Simulation summary

Q: What does PET-OMat-S (machine-learned potential) give for orthorhombic FeCoB2 (Amm2) (+1% biaxial strain in the (100) plane)?
A: The volume is 7.9 Å³ per atom.

Task: estimate the r2SCAN meta-GGA result for cubic MnCo2Si (Fm-3m) (on the lattice of MnRh2Si).
Answer: bulk modulus 70 GPa

Task: estimate the MACE-MPA-0 (machine-learned potential) result for cubic Ni7Zn (Fm-3m).
Answer: shear modulus (Hill average) 81.79 GPa, Young's modulus (Hill average) 214.4 GPa, elastic constant C11 249.1 GPa, elastic constant C12 158.7 GPa, elastic constant C44 121.6 GPa and Poisson's ratio (Hill average) 0.311

Q: What does DFT (PBEsol) give for tetragonal K3NiO2 (P42/mnm) (-3% biaxial strain in the (110) plane)?
A: The magnetic moment is 0.17 μB per atom.

Task: estimate the DFT (PBEsol) result for SrY2S4 (P2/m).
Answer: formation energy -2.17 eV per atom

Task: estimate the r2SCAN meta-GGA result for orthorhombic La2NiS4 (Fmmm).
Answer: largest spin moment on one atom 1.122 μB

Q: What does v2-sregTM give for monoclinic CdTiSi2O7 (C2)?
A: The calculated smallest direct gap is 3.175 eV.

Task: estimate the HSE06 hybrid DFT result for hexagonal zinc metatitanate (+3% biaxial strain in the (0001) plane, other dimensions held).
Answer: calculated smallest direct gap 4.759 eV, energy relative to the unstrained cell 26.99 meV/atom and mean in-plane stress, positive in tension 13.78 GPa
In the lab, unstrained ZnTiO3 (R-3) shows a band gap of 3.1 eV.

Q: What does r2SCAN+rVV10 give for tetragonal Al4As3Sb (P-4m2)?
A: The median energy of the optical transitions is 4.537 eV.

Task: estimate the r2SCAN meta-GGA result for trigonal Cd7HgS6Se2 (P3m1).
Answer: volume 26.4 Å³ per atom

Task: estimate the DFT (PBEsol) result for hexagonal Bi2CN2O2 (P63/mmc).
Answer: static dielectric constant 32.4

Task: estimate the DFT (PBEsol) result for orthorhombic Hf4CN (Cmmm).
Answer: formation energy -1.04 eV per atom